## WOCl4/Si(100) adsorption system, bare p(2×2) substrate with buckled dimers, coverage 0.85 × 10¹⁴ cm⁻², molecular state
r2SCAN+rVV10 results
remark: the program warned about an electronic state; not fully relaxed; at best metastable, as a reacted form is lower in r2SCAN+rVV10
net Bader charge on the adsorbate: -1.63 e
vacuum level shift on adsorption: -0.09 eV
magnitude of the adsorbate's Hirshfeld spin moment: 1.86 μB

## m-HfO2(010) with TiN(001) top and bottom electrodes and 7.5 additional O atoms per nm², Ti atom (bonded to 3 O at 1.83 to 1.98 Å and 2 N at 2.05 to 2.08 Å; 0.8 Å outside the electrode's outer plane) in a stack
LAK ΔSCF on r2SCAN geometries results
remark: atoms' shifts narrowly missed their lab check; one small model of the interface
core-level Ti 2p3/2 binding energy (from the Fermi level, calibrated to one measured line): 456.33 eV
core-level Ti 2p binding-energy shift (relative to the mean line inside the electrode): 1.31 eV

## amorphous Al2O3, reaction Al-O + H2 → Al-H + H-O of one molecule with one Al-O bond, lowest found in a search over such bonds
r2SCAN+rVV10 results
remark: barely checked against measurements; a learned potential made the glass; probably about 0.2 eV too low, to judge by coupled cluster on molecules; the search is unsure in glasses with a metal; includes a lasting rearrangement of the glass
transition-state energy (relative to the free gas and the empty glass): 0.54 eV

## Si-Br cleavage reaction between the OH⁻ anion and halogen-etched silicon in aqueous media (cluster model: Si(SiH3)3-Br), microsolvated by 3 additional H2O, c(etchant) = 1 mol/L, direct path without an adduct
LC-ωPBE-D3(BJ)/SMD//B3LYP-D4 results
remark: this method missed its lab check; no saddle was found, so a constrained structure stands in for it; in ωB97M-V/SMD it lies below a neighboring minimum, so is no barrier from that side
Gibbs energy of the transition state relative to the separated reactants (Si-O forms, Si-Br breaks and H transfer, 25 °C): 34.2 kJ/mol

## isolated Al adatom on Al(111) with 0.25 ML of Ge substituted into the surface layer
transition-state theory on r2SCAN+rVV10 results
remark: not checked against measurements; the added element's arrangement is assumed; only a scale, as the barrier is under 3 kT
rate per path of hopping in the easiest direction (100 °C): 2.2e+11 s⁻¹
rate per path of hopping in the easiest direction (250 °C): 5e+11 s⁻¹
rate per path of hopping in the easiest direction (400 °C): 8e+11 s⁻¹

## oxidation of the Ge–Si bond in GeH2(SiH3)-SiH3 (a cluster model of SiGe) by aqueous H2O2 in the presence of F⁻, 3 additional explicit water molecules, 1 M preassociated etchant, stepwise oxidation
ωB97M-V/SMD//B3LYP-D4 results
remark: this method missed its lab check
Gibbs energy of the reactant complex relative to the separated reactants (25 °C): 25.7 kJ/mol
Gibbs energy of the first transition state relative to the separated reactants (Si-F forms, 25 °C): 44.4 kJ/mol
Gibbs energy of the first intermediate relative to the separated reactants (with the bond whole, 25 °C): 39.3 kJ/mol
Gibbs energy of the second transition state relative to the separated reactants (Ge-Si breaks, 25 °C): 50.9 kJ/mol
Gibbs energy of the second intermediate relative to the separated reactants (with the bond broken and nothing in its place, 25 °C): 46.8 kJ/mol
Gibbs energy of the third intermediate relative to the separated reactants (with the bond broken and nothing in its place, 25 °C): 43.9 kJ/mol

## bare (111)-oriented rhodium surface, surface Rh atom (bonded to 9 Rh, and to Br of the adsorbate; level with the adsorbate-free surface's top heavy atom; one of 3 alike) beside reacted HBr (split into Br (on Rh) and H (on Rh)), at a coverage of 1.01/nm²
PBEsol ΔSCF on r2SCAN+rVV10 geometries results
remark: other products may be lower
core-level Rh 3d5/2 binding energy (from the Fermi level, calibrated to one measured line): 306.88 eV
core-level Rh 3d5/2 binding-energy shift (relative to the substrate's own line): -0.34 eV

## one Ir atom on a free-standing trigonal-prismatic (1H) MoSe2 monolayer lacking one Se atom in the upper face and the Se atom directly beneath it
RPBE on r2SCAN+rVV10 geometries results
remark: not checked against measurements; leaving the opening costs more
barrier to pass through the sheet from where it lands: 0.74 eV

## a shorted capacitor of tetragonal (P4mm) PbTiO3 (001) between Pt(001) electrodes, 25 cation planes thick, ending in PbO, fcc Pt strained to fit the film, abrupt single-domain model
LDA on r2SCAN+rVV10 geometries results
remark: not checked against measurements
out-of-plane electric field in the film (negative if it opposes the polarization): -0.7 MV/cm

## dissociative ionization of gas-phase ZrOF by electron impact to give ZrF⁺ + O + 2e⁻
r2SCAN-D4//ωB97X-D3(BJ) results
remark: not checked against measurements
thermochemical threshold energy at 0 K: 14.52 eV

## CH2CNH adsorbed on the Hf/N-terminated HfN(100) surface
r2SCAN+rVV10//rev-vdW-DF2 results
remark: the same calculation in rev-vdW-DF2 missed its lab check on binding energies
harmonic free energy of adsorption at 10 Pa (200 °C): -1.65 eV
harmonic free energy of adsorption at 10 Pa (300 °C): -1.37 eV
harmonic free energy of adsorption at 10 Pa (400 °C): -1.09 eV

## clean Si(001)-(2×1) surface with a nearby C atom in the nearest equivalent top site without a bond to the reaction site, reaction AsH3(g) → AsH2* + H* (dissociative adsorption) at the two atoms of one dimer (bare Si and bare Si), periodic surface cell, 2.36 nm²
r2SCAN+rVV10 results
As-Si distance at the transition state (a bond that the reaction forms): 2.41 Å
H-Si distance at the transition state (a bond that the reaction forms): 2.15 Å
As-H distance at the transition state (a bond that the reaction breaks): 1.63 Å
lower bound on the transition state's imaginary frequency: 852 cm-1

## the gas-phase ion-pair formation e⁻ + HfCl4(PMe3) → HfCl4⁻ + PMe3⁺ + e⁻
r2SCAN-D4//ωB97X-D3(BJ) results
remark: not checked against measurements
thermochemical threshold energy at 0 K: 7.43 eV

## pair of neutral Fe and Tc atoms in vacuum, different orbitals for different spins, lowest state found
scalar-relativistic r2SCAN results
expectation value of S² (0.25 Å apart): 0.75
expectation value of S² (0.3 Å apart): 0.76
expectation value of S² (0.35 Å apart): 0.76
expectation value of S² (0.4 Å apart): 0.76
expectation value of S² (0.45 Å apart): 0.76
expectation value of S² (0.5 Å apart): 0.76

## H2O* → OH* + H* on Mo(111)
RPBE//rev-vdW-DF2 results
remark: not checked against measurements
reaction energy (each species adsorbed separately): -0.94 eV

## anatase-phase TiO2 with 1 Ti replaced by Gd and 1 O replaced by F in a cell of 8 formula units, minimum-energy configuration among those examined, at zero applied stress
HSE06 on r2SCAN+rVV10 geometries results
remark: the same calculation in r2SCAN+rVV10 missed its lab check; these methods wrongly put other TiO2 phases below rutile
energy relative to the rutile phase: -117.3 meV per formula unit

## TiSi2 (Fddd), free-standing 0.21 nm thick (001) film, with a the shortest axis and c the longest, 1 atomic layer, 300 K, current along [100]
RPBE on rescaled r2SCAN geometries results
remark: not checked against measurements
ballistic conductance per width: 3.62 G₀/nm
ballistic conductance per cross-sectional area: 1.30 ×10¹⁵ S/m²
ratio to the bulk's ballistic conductance per area: 1.97
ratio to the bulk's conductivity (at the same constant relaxation time): 2.20
share of the ballistic conductance in the majority spin channel: 48 %

## gaseous IrF2(NH2), name: amidodifluoroiridium
ωB97M-V//ωB97X-D3(BJ) results
change in the cation's energy on relaxing from the neutral's geometry: -0.28 eV
change in the anion's energy on relaxing from the neutral's geometry: -1.17 eV

## pristine (100) surface of TiN, reaction TiI4 → TiI3* + I*, 1.16 nm² surface unit cell, gas-phase pressure of 10 Pa
transition-state theory on rev-vdW-DF2//r2SCAN+rVV10 results
remark: this method missed its lab check on sticking probabilities
Arrhenius activation energy of the reaction from the adsorbed state (250 °C): 0.74 eV
log10 of the rate constant of the reaction from the adsorbed state in s⁻¹ (250 °C): 5.9
log10 of the reverse rate constant in s⁻¹ (250 °C): 11.9
log10 of the forward rate per site in s⁻¹, ignoring the reverse reaction (250 °C): 4.0

## SiHCl3/wz-ZnO(10-10), hydroxylated (terminal OH: 3.0 nm⁻², bridging OH: 3.0 nm⁻², H2O: 3.0 nm⁻²), coverage 0.75 × 10¹⁴ cm⁻², molecular state
r2SCAN+rVV10 results
remark: at best metastable, as a reacted form is lower in r2SCAN+rVV10; a bond of the surface opens
shortest bond from adsorbate Cl to surface Zn: 2.57 Å
shortest bond from adsorbate Si to surface O: 1.78 Å
shortest hydrogen bond (O-H···Cl, from the surface's H to the acceptor): 2.17 Å
largest change in Si-Cl bond length on adsorption: 0.284 Å
largest change in Si-H bond length on adsorption: 0.029 Å

## zinc-blende BP (F-43m), Ta on B's site, charge +2, Ta relaxed off the site, no free-carrier scattering, 1e20 defects/cm³
PBEsol (partly with r2SCAN force constants) + T-matrix and Boltzmann transport results
remark: the same calculation in r2SCAN missed its lab check on dopants that give free carriers; from a small supercell, whose images affect the defect strongly
mean phonon-defect scattering rate from the force-constant change alone (1.5 THz): 0.14 ns⁻¹
mean phonon-defect scattering rate from the force-constant change alone (2 THz): 0.46 ns⁻¹
mean phonon-defect scattering rate from the force-constant change alone (3 THz): 2.5 ns⁻¹
mean phonon-defect scattering rate from the force-constant change alone (4 THz): 9.4 ns⁻¹
mean phonon-defect scattering rate from the force-constant change alone (6 THz): 150 ns⁻¹
mean phonon-defect scattering rate from the force-constant change alone (8 THz): 150 ns⁻¹

## single nickel adatom on suspended monolayer MoS2 (1H polytype) without defects, at the first-order saddle point of the penetration path
r2SCAN+rVV10 results
distance from the sheet's mid-plane: 0.00 Å
Bader charge of Ni: 0.22 e
Hirshfeld moment of Ni: 0.00 μB
net spin moment: 0 μB
shortest Ni-Mo distance: 2.19 Å
shortest Ni-S distance: 2.40 Å

## the gas-phase ion-pair formation e⁻ + TiMeF2 → TiMeF⁺ + F⁻ + e⁻
B2GP-PLYP-D3(BJ)//ωB97X-D3(BJ) results
remark: not checked against measurements
thermochemical threshold energy at 0 K: 10.33 eV

## OH⁻-induced splitting of the Si–N bond of the water-solvated silicon nitride cluster Si(NH2)F2-N(SiH3)2, 3 additional explicit waters, etchant concentration 1 mol/L, associative mechanism, alternative to the lowest-energy path located
ωB97M-V/C-PCM//B3LYP-D4 results
remark: this method missed its lab check; ωB97M-V's Si-N barriers are far below those from measured etch rates
Gibbs energy barrier at 25 °C (largest rise from the reactants or any minimum reached first): 71.7 kJ/mol

## W (110), bare, trichloro(cyclopentadienyl)hafnium adsorbed on a full inhibitor layer of butanethiol (bound by BuSH → C4H9* + S* + ½ H2; 2.7 per nm²), less one molecule per cell,, simulation cell cross-section 1.48 nm²
transition-state theory on r2SCAN+rVV10 results
remark: not checked against measurements; with estimated vibrations
Arrhenius activation energy of molecular desorption (250 °C): 1.76 eV
log10 of the prefactor of molecular desorption in s⁻¹ (250 °C): 18.7
log10 of the rate constant of molecular desorption in s⁻¹ (150 °C): -2.3
log10 of the rate constant of molecular desorption in s⁻¹ (250 °C): 1.7
log10 of the rate constant of molecular desorption in s⁻¹ (350 °C): 4.4

## GaN (wurtzite), Sc content 8.33% of cation sites, (0001) film, -3% epitaxial strain, one Ga44Sc4N48 SQS supercell
LDA results
remark: not checked against measurements
longitudinal sound speed along c at open circuit: 8.30 km/s

## pair of neutral Ni and Ba atoms in vacuum, lowest potential curve found, separated-atom asymptote set to zero
scalar-relativistic ωB97M-V results
remark: not checked against measurements
interaction energy (1.3 Å apart): 34.32 eV
interaction energy (1.4 Å apart): 20.83 eV
interaction energy (1.5 Å apart): 12.25 eV
interaction energy (1.6 Å apart): 6.831 eV
interaction energy (1.8 Å apart): 1.432 eV
interaction energy (2 Å apart): -0.420 eV

## non-crystalline HfSiO4, reaction Si-O + H2O → Si-OH + H-O of one molecule with one Si-O bond, single typical site: bond length 1.62 Å, Si under attack with 4 O neighbors, departing O with 2 Si neighbors and a bond angle of 140°
r2SCAN on r2SCAN+rVV10 geometries results
remark: the same calculation in r2SCAN+rVV10 missed its lab check on reaction energies; a learned potential made the glass; other bonds change too; the search is unsure in glasses with a metal
reaction energy (from the free gas and the empty glass, negative if favourable): 0.34 eV

## PtSe2 bilayer with antiparallel layers shifting laterally from AbC AcB to AbC BaC stacking order, εxx = εyy = -2%, atomic planes listed from the bottom, A/B/C for anions and a/b/c for cations
optB86b-vdW results
remark: not checked against measurements; sensitive to the choice of valence shells
interlayer binding energy: 23.90 meV/Å²
sliding barrier: 26.37 meV per unit cell
sliding barrier per area: 2.304 meV/Å²
peak interlayer shear stress: 561 MPa

## reaction in water in which H2SO5 oxidizes the Si–H bond of Si(SiH3)3–H (a molecular model of silicon), one-step oxidation by 1 molar preassociated etchant with 3 added explicit waters
ωB97M-V/SMD//B3LYP-D4 results
remark: this method missed its lab check
electronic energy of the reactant complex relative to the separated reactants: -18.8 kJ/mol
electronic energy of the product complex relative to the separated reactants: -454.7 kJ/mol

## surface reaction CH3C(C)CHC(CH2)CH2* + O* ⟶ CH3C(C)CC(CH2)CH2* + OH* on the Ru(10-15) slab
harmonic transition-state theory on optB88-vdW//rev-vdW-DF2 results
remark: the same calculation in rev-vdW-DF2 missed its lab check on barriers
log10 of the forward rate constant in s⁻¹ (200 °C, per site at unit coverages): -2.5
log10 of the forward rate constant in s⁻¹ (300 °C, per site at unit coverages): 0.3
log10 of the forward rate constant in s⁻¹ (400 °C, per site at unit coverages): 2.3
log10 of the backward rate constant in s⁻¹ (300 °C, per site at unit coverages): 4.0

## cleavage of the MoFCl–O bond in gas-phase MoOFCl
ωB97M-V//ωB97X-D3(BJ) results
remark: not checked against measurements
bond dissociation energy at 0 K: 6.59 eV